## amorphous SiO2 with 4.1 OH per nm², band of the twist of CH2 bonded to C and N (mixed with the umbrella of CH3 bonded to C; the higher in wavenumber of 2 such; one mode per cell) at the reacting site after the step O-H* + SiMe3(NEt2) → O-SiMe2(NEt2)* + CH4, 1.5 nm² cell
rev-vdW-DF2 results
remark: such values missed their lab check in r2SCAN+rVV10; one small patch, and a learned potential made the glass; the product may have lower forms
ω_harm: 1336 cm-1

## monoclinic hafnia, complex formed by substitutional Y on the Hf site and a vacant O site, on the O site with 3 Hf neighbours at a mean 2.08 Å, net spin 1 μB at charge 0 and 0 μB at charge -1
DFT (r2SCAN) results
remark: such values missed their lab check
reorganization energy in charge state 0, from the optimized geometry of charge state -1: 0.89 eV
mean number of phonons emitted (Huang–Rhys factor) on relaxing in charge state 0 from the charge -1 geometry: 25
1D effective phonon energy ħΩ, charge 0, 0/-1 CCD: 27 meV
reorganization energy in charge state -1, from the optimized geometry of charge state 0: 0.83 eV
mean number of phonons emitted (Huang–Rhys factor) on relaxing in charge state -1 from the charge 0 geometry: 24
1D effective phonon energy ħΩ, charge -1, 0/-1 CCD: 26 meV

## hydroxylated α-Al2O3(0001), with 15.3 bridging OH per nm², band of the O-H stretch of hydrogen-bonded OH bonded to two Al (the lower in wavenumber of 2 such; one mode per cell) at the reacting site before the step O-H* + O-HfCl3* → (O)2HfCl2* + HCl (earlier: HfCl4 binds at O-H and loses Cl as HCl), 1.4 nm² cell
rev-vdW-DF2 results
d_avg of the bonds involved in the stretching mode: 0.985 Å